DFT results

We ran optB88-vdW//rev-vdW-DF2 on the reaction CH3CHCHC* → CH2CHCHC* + H* on Ru(0001) (remark: the same calculation in rev-vdW-DF2 missed its lab check) and found that its activation barrier from the adsorbed reactant is 0.43 eV.

We ran optB88-vdW//rev-vdW-DF2 on CH3O* → CH3* + O* on Ni/Si-terminated NiSi(111) (remark: the same calculation in rev-vdW-DF2 missed its lab check) and found that its activation barrier from the adsorbed reactant is 1.51 eV.

We ran r2SCAN+rVV10//rev-vdW-DF2 on the surface reaction C2H6* → C2H5* + H* on the Si-terminated MnP-type RhSi(011) surface (axes b < a < c) (remark: the same calculation in rev-vdW-DF2 missed its lab check) and found that its activation barrier from the adsorbed reactant is 1.08 eV and its energy of the transition state relative to the gas-phase reactant is 0.78 eV.

When the reaction Mo(N(CH3)2)(NH2)* → Mo(N(CH3)2)* + NH2* on Mo/N-terminated β-Mo2N(001) is calculated with optB88-vdW//rev-vdW-DF2 (remark: the same calculation in rev-vdW-DF2 missed its lab check), the activation barrier from the adsorbed reactant is 1.06 eV.

We ran optB88-vdW//rev-vdW-DF2 on the reaction Ni(CH2CHCH2)(CH2CHCH)* → Ni(CH2CHCH2)* + CH2CHCH* on Ni-terminated δ-Ni2Si(100) (axes b < a < c) (remark: the same calculation in rev-vdW-DF2 missed its lab check; the saddle has no imaginary mode on a rigid slab) and found that its activation barrier from the adsorbed reactant is 0.37 eV.

When Si(CH3)3(OC(CH3)(CHC(CH3)(O)))* → acac* + Si(CH3)3* on Ir(111) (acac: acetylacetonate) is calculated with r2SCAN+rVV10//rev-vdW-DF2 (remark: the same calculation in rev-vdW-DF2 missed its lab check), the activation barrier from the adsorbed reactant is 1.39 eV and the energy of the transition state relative to the gas-phase reactant is -1.39 eV.

We ran optB88-vdW//rev-vdW-DF2 on scission of OSiO* into SiO* and O* on the (011) face of IrSi terminated by Si (axes b < a < c) (remark: the same calculation in rev-vdW-DF2 missed its lab check) and found that its activation barrier from the adsorbed reactant is 1.27 eV.

We ran optB88-vdW//rev-vdW-DF2 on the reaction CH3C(CH3)N* → CH3C(CH2)N* + H* on Mo(321) (remark: the same calculation in rev-vdW-DF2 missed its lab check) and found that its activation barrier from the adsorbed reactant is 0.26 eV.

We ran r2SCAN+rVV10//rev-vdW-DF2 on the reaction SiClF3* → SiClF2* + F* on Si-terminated PtSi(011) (axes b < a < c) (remark: the same calculation in rev-vdW-DF2 missed its lab check) and found that its activation barrier from the adsorbed reactant is 0.94 eV and its energy of the transition state relative to the gas-phase reactant is 0.61 eV.

We ran optB88-vdW//rev-vdW-DF2 on CH2N* → HCN* + H* on the Al-terminated θ-CuAl2(001) surface (remark: the same calculation in rev-vdW-DF2 missed its lab check; the surface itself rearranges) and found that its activation barrier from the adsorbed reactant is 1.21 eV.

We ran optB88-vdW//rev-vdW-DF2 on hydrogen transfer from adsorbed CH3O to the Si-terminated HfSi(210) surface (b < c < a setting) to form adsorbed HCHO (remark: the same calculation in rev-vdW-DF2 missed its lab check) and found that its activation barrier from the adsorbed reactant is 1.49 eV.

We ran r2SCAN+rVV10//rev-vdW-DF2 on splitting of CH3CH(CH)NC(CH3)NCH(CH3)CH3* into CH3CH(CH3)NC(CH3)N* + CH3CHCH* on the mixed aluminum/cobalt-terminated CoAl(110) surface (remark: the same calculation in rev-vdW-DF2 missed its lab check; the program warned about an electronic state; the slab's lower magnetic state isn't used) and found that its activation barrier from the adsorbed reactant is 0.90 eV.

We ran r2SCAN+rVV10//rev-vdW-DF2 on the reaction Al(acac)(CH3)2* → Al(CH3)2* + acac* on Al/Rh-terminated RhAl(110) (acac: acetylacetonate) (remark: the same calculation in rev-vdW-DF2 missed its lab check; only an estimate, as no saddle converged) and found that its activation barrier from the adsorbed reactant is 1.31 eV and its energy of the transition state relative to the gas-phase reactant is -0.54 eV.

When the reaction C6H6* → CHCHCHCHCHCH* on Cu(111) is calculated with rev-vdW-DF2 (remark: this method missed its lab check), the activation barrier from the adsorbed reactant is 2.18 eV and the energy of the transition state relative to the gas-phase reactant is 1.61 eV.

When the splitting of surface-bound SiIN(CH3)2 into surface-bound SiN(CH3)2 and one iodine adatom on the silicon/titanium-terminated (131) face of C54 TiSi2 (a-axis shortest, c-axis longest) is calculated with optB88-vdW//rev-vdW-DF2 (remark: the same calculation in rev-vdW-DF2 missed its lab check; a bond is so stretched that an adsorbate may be little more than its pieces; the barrier may be far too high, as the path may not begin at the reactant's lowest pose; the path may not begin at the reactant's pose; the saddle is mainly another motion than the bond's breaking), the activation barrier from the adsorbed reactant is 1.20 eV.

When the decomposition of surface-bound CHCHCO to surface-bound CCHCO and hydrogen adatom on Rh(111) is calculated with optB88-vdW//rev-vdW-DF2 (remark: the same calculation in rev-vdW-DF2 missed its lab check), the activation barrier from the adsorbed reactant is 0.58 eV.